{"compound": "the reaction CH3C(CH)N* → CH2C(CH)N* + H* on Si-terminated CoSi2(111)", "method": "rev-vdW-DF2", "remark": "this method missed its lab check", "activation energy from the adsorbed reactant [eV]": 1.16}
{"compound": "methylated silica glass (SiCOH) with three Si atoms for every two methyl groups (simulation cell Si₂₇C₁₈O₄₅H₅₄)", "system": "reaction Si-CH3 + H2 → Si-H + CH4 of one molecule with one Si-CH3 bond, scission of one 1.84 Å bond chosen for its low-lying transition state, with 3 O and 1 C around the attacked silicon and 3 H and 1 Si around the leaving carbon, whose other bonds lie 110°, 111° and 112° from it", "method": "r2SCAN+rVV10", "remark": "barely checked against measurements; the glass is a bond-switching model; other bonds change too; probably about 0.2 eV too low, to judge by coupled cluster on molecules", "E(TS) − E(free molecule) − E(empty glass) [eV]": 2.89, "barrier height from the molecule's lowest-energy configuration adjacent to the bond [eV]": 3.00}
{"compound": "Cl adatom on Al/Rh-terminated RhAl(110)", "method": "rev-vdW-DF2", "remark": "this method missed its lab check on binding energies", "free energy of adsorption with harmonic vibrational contributions at 200 °C and 10 Pa [eV]": -2.56, "free energy of adsorption with harmonic vibrational contributions at 300 °C and 10 Pa [eV]": -2.35, "free energy of adsorption with harmonic vibrational contributions at 400 °C and 10 Pa [eV]": -2.15}
{"compound": "amorphous SiO₂ with 4.1 Si-CH₃ groups/nm²", "system": "C atom (in a molecule with no bond to the surface; bonded to 3 H and C; one of 4 alike) of intact adsorbed SiH2(NEt2)2, adsorbed at a surface density of 0.69 × 10¹⁴ per cm²", "method": "r2SCAN ΔSCF on r2SCAN+rVV10 geometries", "remark": "its lab check passed, but had no case like this; one small patch, and a learned potential made the glass", "BE(C 1s) relative to E_vac of the surface prior to adsorption (single-line experimental calibration) [eV]": 289.10}
{"compound": "amorphous W₃₆Si₁₄N₅₀ with one W atom replaced by Ag", "system": "sample mean, one value per site", "method": "PBEsol on r2SCAN geometries", "remark": "not checked against measurements; a learned potential made the glass; some hops end in hardly any well; some hops differ from the host atom's; only 1 site gave a value; sites were chosen for an easy hop of the host's atom", "ΔQ relative to W self-diffusion (ΔE_m − E_b, vacancy mechanism, E_b > 0 for attraction) [eV]": -1.26}
{"compound": "amorphous In-Ga-Zn oxide (In:Ga:Zn = 2:1:1)", "system": "O atom (bonded to 1 In, 1 Ga and 1 Zn; 3.33 Å from the defect) at an O vacancy (charge 0; the missing O was bonded to 2 In and 1 Ga; nearest metals In at 1.6 Å, In at 1.8 Å, In at 2.7 Å, Ga at 2.8 Å and Ga at 3.4 Å)", "method": "DFT (r2SCAN)", "remark": "not checked against measurements; a learned potential made the glass; with the core hole its sign may differ", "initial-state O 1s core-level binding energy shift relative to the O average in the defect-free film [eV]": -0.13, "initial-state oxygen 1s core-electron binding energy minus that of the same atom without the defect [eV]": -0.02}
{"compound": "non-crystalline HfO₂ with 6.7 surface OH groups per square nanometer", "system": "reaction O-H* + HfCl4 → O-HfCl3* + HCl at a full inhibitor layer of ethanol (bound by EtOH + OH* → C2H5O* + H2O; 5.9 per nm²), less one molecule per cell,, surface cell area 1.19 nm², p = 10 Pa", "method": "transition-state theory on r2SCAN+rVV10", "remark": "not checked against measurements; one patch of a glass that a learned potential made; with estimated vibrations", "log10 of the net rate per site in s⁻¹ at 150 °C, for this reaction in the absence of competing ones": -6.0, "log10 of the net rate per site in s⁻¹ at 250 °C, for this reaction in the absence of competing ones": -5.1, "log10 of the net rate per site in s⁻¹ at 350 °C, for this reaction in the absence of competing ones": -4.5}
{"compound": "amorphous WO3 with 4.1 OH per nm² (a model of tungsten's native oxide) versus methylated amorphous SiO2 (a model of SiOCH), with 2.8 Si-CH3 and 1.4 OH per nm²", "system": "initial uptake of bis(ethylcyclopentadienyl)ruthenium after the inhibitor butylphosphonic acid (100 Pa; a full layer wherever it stays), precursor pressure at the surface 10 Pa", "method": "transition-state theory on r2SCAN+rVV10 (no better than guessing on published processes)", "remark": "this method missed its lab check on sticking probabilities; first steps on ideal surfaces, not a film's selectivity; one patch of a glass that a learned potential made; the slab may have a lower form; this approach missed its lab check on selectivity; uptake on oxidised W is rough", "log₁₀ of the uptake-rate ratio of oxidized W to SiOCH at 150 °C": 9.0, "log₁₀ of the uptake-rate ratio of oxidized W to SiOCH at 250 °C": 7.2, "log₁₀ of the uptake-rate ratio of oxidized W to SiOCH at 350 °C": 6.0}
{"compound": "reaction of [Ru(H₂O)₆]³⁺ with C₃H₃NS in water to yield [Ru(C₃H₃NS)(H₂O)₅]³⁺ and H₂O", "system": "ligand, in any protonation state: thiazole", "method": "ωB97M-V/SMD//B3LYP-D4 with no outer waters", "remark": "this method missed its lab check; the method's mean absolute error on like measurements is 8.1 log units", "log10 of the complex formation constant at 25 °C": 7.2, "standard reaction Gibbs energy at 25 °C [kJ mol⁻¹]": -40.9}
{"compound": "splitting of the Si–N linkage of Si(OSiH₃)₂(NH₂)-NHSiH₃ (a molecular model of silicon oxynitride) by the OH⁻ anion in aqueous media", "system": "3 additional explicit water molecules, 1 M etchant, associative mechanism", "method": "r2SCAN-D4/SMD//B3LYP-D4", "remark": "this method missed its lab check", "Gibbs energy ΔG of the post-reactive complex relative to the reactants at infinite separation (25 °C) [kJ mol⁻¹]": -23.9}
{"compound": "O-deficient site (V_O) with added N close to the a-Al₂O₃/a-InGaZnO₄ interface", "system": "0.2 Å deep in a-InGaZnO₄, measured from interface 1", "method": "DFT (r2SCAN)", "remark": "one site in one model; the glass itself may hold the carrier; includes a wider rearrangement of the stack; the same calculation in HSE06 missed its lab check", "(+4/+2) charge transition level above the a-InGaZnO₄ VBM [eV]": 0.92, "(+2/0) charge transition level above the a-InGaZnO₄ VBM [eV]": 1.31, "(+2/-1) charge transition level above the a-InGaZnO₄ VBM [eV]": 1.33}
{"compound": "Ta₂Si", "space_group": "No. 140", "system": "disorder due to antisite defects, S_LRO = 0.74, versus 1 for the ordered crystal and 0 for random site occupancy", "method": "LDA on PBEsol geometries", "g(E_F), electronic density of states per atom at the Fermi level [states/(eV atom)]": 0.61, "ΔE per atom with respect to the ideal crystal [eV/atom]": 0.244}
{"compound": "reaction TiCpCl* → Ti(Cp)* + Cl* on Si-terminated C49-TiSi2(021) (axes a < c < b)", "method": "harmonic transition-state theory on RPBE//rev-vdW-DF2", "remark": "the surface itself rearranges; the saddle has no imaginary mode on a rigid slab; the barrier may be far too high, as the path may not begin at the reactant's lowest pose", "log10 of the forward rate constant in s⁻¹ at 200 °C": 7.8, "log10 of the forward rate constant in s⁻¹ at 300 °C": 8.7, "log10 of the forward rate constant in s⁻¹ at 400 °C": 9.3}
{"compound": "an isolated pair of neutral Sr and Xe atoms", "system": "lowest electronic state found, head-on collision, by centre-of-mass energy", "method": "scalar-relativistic CCSD(T)", "remark": "not checked against measurements", "classical turning point at 1 eV [Å]": 2.850, "classical turning point at 3 eV [Å]": 2.454, "classical turning point at 10 eV [Å]": 2.051, "classical turning point at 30 eV [Å]": 1.687, "classical turning point at 100 eV [Å]": 1.298, "classical turning point at 300 eV [Å]": 0.977}
{"compound": "hydroxylated α-Al₂O₃(0001) surface with 15.3 bridging OH groups per nm²", "system": "Cl atom (in Cl4Mo; bonded to Mo; one of 4 alike) of the adsorbed product of the step O-H* + MoCl5 → O-MoCl4* + HCl, adsorbed at a surface density of 0.73 × 10¹⁴ per cm²", "method": "PBEsol ΔSCF on r2SCAN+rVV10 geometries", "remark": "its lab check passed, but had no case like this; the product may have lower forms", "BE(Cl 2p3/2) relative to E_vac of the surface prior to adsorption (single-line experimental calibration) [eV]": 202.77}
{"compound": "H loss from adsorbed cyclopentadienyl to give cyclo[CCHCHCHCH]* and H* on W(110)", "method": "harmonic transition-state theory on optB88-vdW//rev-vdW-DF2", "remark": "the same calculation in rev-vdW-DF2 missed its lab check on barriers", "log10 of the forward rate constant in s⁻¹ at 200 °C": 4.9, "log10 of the forward rate constant in s⁻¹ at 300 °C": 6.5, "log10 of the forward rate constant in s⁻¹ at 400 °C": 7.5, "log10 of the site-normalized backward rate constant in s⁻¹ at unit coverages, 300 °C": 3.5}
{"compound": "one Cs atom on free-standing graphene with a divacancy whose 4 rim atoms are replaced by O", "system": "where it lands", "method": "r2SCAN+rVV10", "remark": "the spin state depends on the k-mesh", "Hirshfeld moment on Cs [μB]": 0.00, "total spin moment of the cell [μB]": 0}
{"compound": "gas-phase reaction e + CoS₂ → CoS + S⁺ + 2e", "method": "B2GP-PLYP-D3(BJ)//ωB97X-D3(BJ)", "remark": "not checked against measurements; a ground state's spin is unsure", "thermodynamic energy threshold E_thr at 0 K [eV]": 12.81}
{"compound": "gas-phase dissociative electron attachment e⁻ + AuMe(PH3) → Au(PH3)⁻ + CH3", "method": "B2GP-PLYP-D3(BJ)//ωB97X-D3(BJ)", "remark": "not checked against measurements", "thermodynamic energy threshold E_thr at 0 K [eV]": 1.74}
{"compound": "ferroelectric o-phase (Pca21) Hf₀.₅Zr₀.₅O₂ (001) layer between two grounded O-terminated RuO₂ (100) contacts", "system": "8 cation planes thick, ordered alloy, rutile RuO2 strained to fit the film, abrupt single-domain model, polarization counted from cubic fluorite, polarized from bottom to top, with one O moved from the film's outermost layer into the electrode at the top interface, one per 79 Å², neutral cell, planes counted from the interface that the polarization points away from", "method": "r2SCAN+rVV10", "remark": "not checked against measurements; the moved atom left the layer that it was put in; the defect is spread over several sites; the film became distorted at an interface", "mean cation Bader charge q_Bader in cation plane 1 [e]": 2.65, "mean cation Bader charge q_Bader in cation plane 2 [e]": 2.67, "mean cation Bader charge q_Bader in cation plane 3 [e]": 2.68, "mean cation Bader charge q_Bader in cation plane 4 [e]": 2.67, "mean cation Bader charge q_Bader in cation plane 5 [e]": 2.67, "mean cation Bader charge q_Bader in cation plane 6 [e]": 2.67}
{"compound": "complex of P_Se and an adjacent in-plane V_Se in a free-standing 2H-phase WSe₂ monolayer", "method": "r2SCAN+rVV10", "remark": "not checked against measurements", "formation energy when neutral (from black P and solid Se) [eV]": 4.28}
{"compound": "CuAl₂", "space_group": "No. 140", "system": "P atom occupying an Al lattice site (PAl)", "method": "LAK + defect scattering theory", "remark": "not checked against measurements; another form has nearly the same energy", "orientationally averaged specific residual resistivity (dilute limit) [μΩ cm per at.%]": 5.53}
{"compound": "CCHCHCHCH(C)O* on Ru(10-15)", "method": "rev-vdW-DF2", "net adsorbate charge (Bader partitioning of the electron density) [e]": -1.54, "change in work function due to adsorption of one adsorbate per 1.35 nm² [eV]": -0.24, "top harmonic vibrational frequency of the adsorbed species [cm⁻¹]": 3028}
{"compound": "bare (111)-oriented iridium surface", "system": "O atom (bonded to Ru) of intact adsorbed RuO4, adsorbed at a surface density of 0.98 × 10¹⁴ per cm²", "method": "r2SCAN ΔSCF on r2SCAN+rVV10 geometries", "remark": "not checked against measurements; at best metastable, as a reacted form is lower", "ΔE_B(O 1s) relative to Ru-bonded O in RuO₄ gas with the surface's pre-adsorption work function added [eV]": -4.65, "O 1s initial-state shift vs. Ru-bound O in RuO₄(g), adsorbate-free surface work function added [eV]": -0.94, "final-state contribution to the O 1s core-level shift relative to O bonded to Ru in gas-phase RuO₄, with the work function of the adsorbate-free surface added [eV]": -3.71}